Formula; Space group; System; Method; Remark; Result
single-layer GaInSeTe₂ with the α-In₂Se₃ structure, layer sequence Te–Ga–Se–In–Te from the bottom; -; relaxed from a polar start, fourfold metal below and sixfold above; LDA; not checked against measurements; "lattice constant 4.107 Å; thickness between its outer atomic planes 6.65 Å; height of the middle anion above the metals' mean 0.362 Å; out-of-plane 2D polarization (positive upward) -9.43 pC/m; electrostatic potential step (vacuum above minus below) -1.065 V"
β-gallium oxide; C2/m; Si incorporated on the Ga sublattice complexed with Li incorporated on the Ga sublattice, charge -1, at a 4-fold site of Ga and a 6-fold site of Ga, C1 symmetry, local vibrational mode: the 2nd highest of 4, mainly a stretch of O-Si; r²SCAN; -; "share of the mode's kinetic energy (on an O 1.66 Å from the defect's Si) 0.39; share of the mode's kinetic energy (on the defect's Si) 0.34; share of the mode's kinetic energy (on an O 1.67 Å from the defect's Si) 0.09"
beta-Si3N4; P63/m; Al on Si's site next to B on Si's site, in its lowest form at each charge; r²SCAN; not checked against measurements; "relaxation volume (charge -1, Fermi level at the valence band top) -2.1 Å³; relaxation volume (charge -1, Fermi level at the conduction band bottom) -4.4 Å³"
aqueous cleavage of the Si-O bond of Si(OH)3-OAs(OH)2 (a cluster model of arsenic-doped oxide) by OH⁻ with N(CH3)4⁺; -; 3 further explicit waters, etchant at 1 mol/L, its parts already together, associative path; B3LYP-D4/C-PCM; this method missed its lab check; Gibbs energy rise at 25 °C (between the two points that set ωB97M-V's barrier) 68.1 kJ/mol
a-ZnSnO₃; -; reaction Zn-O + NH3 → Zn-NH2 + H-O of one molecule with one Zn-O bond, at one 2.1 Å bond picked as typical, with the attacked Zn bonded to 6 O, and the leaving O to 3 Zn and 1 Sn at angles of 89°, 107° and 148° to the bond, with the molecule beside it, before it reacts; r2SCAN+rVV10; "a learned potential made the glass; other bonds change too"; "distance from the attacked Zn to the leaving O 2.55 Å; distance from the attacked Zn to the molecule's N 2.98 Å; distance from the molecule's N to the transferred H 1.01 Å; distance from the leaving O to the transferred H 1.92 Å"
6-fold site of α-AlF₃(01-12); -; ligand transfer F* + SiHCl(CH3)2 → H* + SiFCl(CH3)2, which hands H to a top Al atom (originally bonded to 6 F), 1.92 nm² cell; transition-state theory on ωB97M-V//r2SCAN+rVV10; "r2SCAN+rVV10 missed its lab check on barriers; a higher saddle may lie on the way; a lower path may exist; the barrier may be largely the molecule's release from another site; the products lie above the transition state"; "log10 of the rate of crossing the barrier in s⁻¹ (from the gas at 1 Torr, per free site, 150 °C) -1.1; log10 of the rate of crossing the barrier in s⁻¹ (from the gas at 1 Torr, per free site, 250 °C) -1.0; log10 of the rate of crossing the barrier in s⁻¹ (from the gas at 1 Torr, per free site, 350 °C) -0.9; log10 of the rate constant of crossing the barrier in s⁻¹ (from the adsorbed state, 150 °C) -1.0; log10 of the rate constant of crossing the barrier in s⁻¹ (from the adsorbed state, 250 °C) 1.3; log10 of the rate constant of crossing the barrier in s⁻¹ (from the adsorbed state, 350 °C) 3.0"
C₂H₅(ads) on CH₂CHCH₂-precovered Mo(110) with a CH₂CHCH₂ areal density of 2.7 × 10^14 cm⁻²; -; 1.12 nm² cell; rev-vdW-DF2; -; "shortest bond from adsorbate C to surface Mo 2.28 Å; shortest bond from adsorbate H to surface Mo 2.11 Å; longest C-H bond length within the adsorbate 1.15 Å; C-C bond length within the adsorbate 1.53 Å"
a-SiO₂/a-InGaZnO₄ stack (model 2); -; "In atom (bonded to 1 N at 2.07 Å and 4 O at 2.12 to 2.21 Å; bonded to the added N; 1.2 Å into the amorphous InGaZnO4 from the interface) at an O vacancy with 2 N in place of 2 O beside it (charge 0; 2.6 Å into the amorphous InGaZnO4 from the interface) in a stack"; PBEsol ΔSCF on HSE06 geometries; "atoms' shifts narrowly missed their lab check; one small model of the interface; includes a wider rearrangement of the stack; atoms move off their sites"; "core-level In 3d binding-energy shift (relative to the mean line inside the amorphous InGaZnO4 without the defect) -0.12 eV; initial-state part of the In 3d shift (relative to the mean line inside the amorphous InGaZnO4 without the defect) -0.19 eV; final-state (screening) part of the In 3d shift (relative to the mean line inside the amorphous InGaZnO4 without the defect) 0.07 eV"
Ir; Fm-3m; F-O pair (F off-centre on a vacant Ir site and O off-centre on a vacant Ir site), 108-site supercell, 4.32 Å apart, on lattice sites 4.72 Å apart, sharing no host neighbours, F beside 3 Ir, O beside 3 Ir; PBEsol on rescaled r2SCAN geometries; "the same calculation in r2SCAN missed its lab check on indium's pairs in Cu and Ag; may include binding to the vacancies beside the guests; the interaction reaches far, so further shells and periodic images may matter"; binding energy (positive if they attract) 0.124 eV
divanadium nitride; P-31m; Cr diffusion via vacancies, on V's site, paired with a vacancy of V; optB86b-vdW on r2SCAN geometries; -; magnetic moment of Cr (in the lowest state) 0 μB
wurtzite GaN; P63mc; Nb on Ga's site, charge +1, 1 unpaired electron, no free-carrier scattering, 1e20 defects/cm³; HSE06 (partly with r2SCAN force constants) + T-matrix and Boltzmann transport; "the same calculation in r2SCAN missed its lab check on dopants that give free carriers; the defect's scattering is probably a little low; leaves out scattering by the defect's spin or reorientation; from a small supercell, whose images affect the defect strongly"; "mean phonon-defect scattering rate from the force-constant change alone (1 THz) 0.34 ns⁻¹; mean phonon-defect scattering rate from the force-constant change alone (1.5 THz) 2.5 ns⁻¹; mean phonon-defect scattering rate from the force-constant change alone (2 THz) 19 ns⁻¹; mean phonon-defect scattering rate from the force-constant change alone (3 THz) 77 ns⁻¹; mean phonon-defect scattering rate from the force-constant change alone (4 THz) 48 ns⁻¹; mean phonon-defect scattering rate from the force-constant change alone (6 THz) 33 ns⁻¹"
surface reaction SiH₃Cl* → SiH₂Cl* + H* on silicon-terminated TaSi₂(10-12) precovered with 3.9 N(CH₃)₂/nm²; -; 1.53 nm² cell; harmonic transition-state theory on rev-vdW-DF2; "this method missed its lab check on clean surfaces' barriers; the saddle has no imaginary mode on a rigid slab; the layer rearranges into a higher form than its reference, and a lower one may exist; any barrier to entering the layer is left out"; log10 of the reaction probability per collision from the gas (300 °C, if the layer doesn't block it) -2.3
gas-phase oxidative addition of CH₄ to IrH(CO)₃ to form IrH₂(CH₃)(CO)₃; -; -; transition-state theory with Eckart tunneling on PW6B95-D3(BJ)//ωB97X-D3(BJ); "the same calculation in ωB97M-V missed its lab check on rates; may be far slower at low pressure"; "log10 of the rate constant in cm³ molecule⁻¹ s⁻¹ (100 °C, high-pressure limit) -28.4; log10 of the rate constant in cm³ molecule⁻¹ s⁻¹ (200 °C, high-pressure limit) -25.1; log10 of the rate constant in cm³ molecule⁻¹ s⁻¹ (300 °C, high-pressure limit) -23.0; log10 of the rate constant in cm³ molecule⁻¹ s⁻¹ (400 °C, high-pressure limit) -21.4"
Ni2Si; Pnma; dissolved Os, rich limits set by the pure elements or spontaneous vacancies, ignoring other compounds; PBEsol on r2SCAN geometries; not checked against measurements; "equilibrium activation energy of diffusion as an interstitial, from its most stable site (Ni-rich) 5.07 eV; equilibrium activation energy of diffusion as an interstitial, from its most stable site (Si-rich) 6.00 eV"
O interstitial in amorphous In₂O₃; -; at a site where it rests at charge 0 as a peroxide ion, with O bonded to In at 2.12 Å, In at 2.20 Å, and O bonded to In at 2.17 Å, In at 2.21 Å; HSE; "a learned potential made the glass; not checked against measurements, and a related check on crystals missed; the RPA puts such levels lower in energy; one site in one model; includes a lasting rearrangement of the glass"; transition level below conduction band (0/-2) 0.66 eV
S-for-Co substitution at the fluorite CoSi₂ Σ3 (112)[1-10] STGB; -; substituting on the most open Co site, one solute atom per 1.04 nm²; r²SCAN; not checked against measurements; segregation energy from a substitutional site in bulk CoSi2 (negative if bound) 0.26 eV